Compound	Space group	Case	Functional	Remark	Result
InSc<sub>2</sub>Ca<sub>2</sub>O<sub>2</sub>	I4/mmm, no. 139	-	r2SCAN	-	largest atomic moment 0.24 μB; magnetisation 0.16 T; size of the spin polarisation at Fermi level 24 %
Cu<sub>24</sub>Ge<sub>7</sub>Sb	Imm2, no. 44	isolated Sb solute atom	r2SCAN	-	heat of solution of the dopant 0.52 eV; heat of solution of the dopant at saturation 0.52 eV; change of volume by one atom of the dopant 8.3 Å³; binding energy of the dopant with a vacancy 0.23 eV
Nb<sub>15</sub>MnLaBa<sub>7</sub>O<sub>48</sub>	P1, no. 1	-	r2SCAN	-	density 5.52 g/cm³; energy above competing phases 20 meV/atom; cohesive energy 6.61 eV/atom
Ga<sub>2</sub>Ba<sub>6</sub>TeO<sub>12</sub>	C2/m, no. 12	-	r2SCAN+rVV10	-	net magnetic moment 0.00 μB per atom
MoNb<sub>2</sub>CN<sub>2</sub>	Amm2, no. 38	(111) surface	r2SCAN	-	surface energy 2.53 J/m²
Cd<sub>2</sub>PtLa	Cmcm, no. 63	(010) surface	r2SCAN+rVV10	-	surface energy 1.24 J/m²
NiZn<sub>2</sub>CuS<sub>4</sub>	I-42m, no. 121	neutral V<sub>Cu</sub>	r2SCAN	-	change of the net moment by a vacancy 0.00 μB
ordered In<sub>0.875</sub>Al<sub>0.125</sub>P	F-43m, no. 216	-	HSE06	-	calculated band gap 1.66 eV
HfCs<sub>2</sub>S<sub>4</sub>	Cmcm, no. 63	-	HSE06	-	calculated band gap 2.53 eV
Th3Pt4	R-3	-	r2SCAN	-	density 15.41 g/cm³; energy above competing phases 9 meV/atom; cohesive energy 7.08 eV/atom; states at Fermi level 0.61 per eV per atom
Hf<sub>3</sub>Lu<sub>2</sub>	Cmme, no. 67	(010) surface	r2SCAN	-	work function 2.85 eV
Bi₅GdGe₆Te₁₅(101̄2) slab	#157	-	r2SCAN+rVV10	perhaps lowered by a distortion	surface energy 0.43 J/m²
orthorhombic HfCaO<sub>3</sub>	Pnma, no. 62	no spin	r2SCAN	-	volume 12.7 Å³ per atom
LaZrO3	Pnma	-	r2SCAN	-	density 6.55 g/cm³; energy above competing phases 134 meV/atom; cohesive energy 7.09 eV/atom
ZnRbH<sub>2</sub>	P4/mbm, no. 127	(111) surface	r2SCAN+rVV10	-	ionization potential 2.64 eV
Ru<sub>2</sub>GdSi	Cmcm, no. 63	(100) surface	r2SCAN	-	work function 3.88 eV
AgPb2Nb3O10	P3m1	-	HSE06	-	calculated band gap with spin-orbit coupling 1.64 eV
YCsTe<sub>2</sub>	P6<sub>3</sub>/mmc, no. 194	-	r2SCAN+rVV10	-	volume 38.8 Å³ per atom
Sc<sub>2</sub>CaTeO<sub>7</sub>	Cmcm, no. 63	Cl<sub>i</sub>	r2SCAN, against HSE06's band edges	-	defect's donor level, below the conduction-band bottom 1.27 eV; defect's acceptor level, above the valence-band top 2.64 eV; defect's deepest level, from the nearer band edge 1.27 eV
Al<sub>2</sub>In<sub>2</sub>CsSb<sub>3</sub>Te<sub>2</sub>	P-4m2, no. 115	-	HSE06	-	calculated band gap 1.19 eV
Ni<sub>3</sub>Fe<sub>5</sub>	P4/mmm, no. 123	(102) surface	r2SCAN	-	surface energy 2.48 J/m²
Zn9Ge8Ta2O30	R-3	-	r2SCAN	-	volume 10.2 Å³ per atom
AlSi<sub>3</sub>AsSe<sub>6</sub>	R3m, no. 160	-	HSE06	-	calculated least direct gap 1.35 eV; calculated band gap with spin-orbit coupling 1.34 eV
Cd<sub>6</sub>Cu<sub>11</sub>AgGe<sub>5</sub>PoTe<sub>24</sub>	P1, no. 1	-	HSEsol	-	volume 28.6 Å³ per atom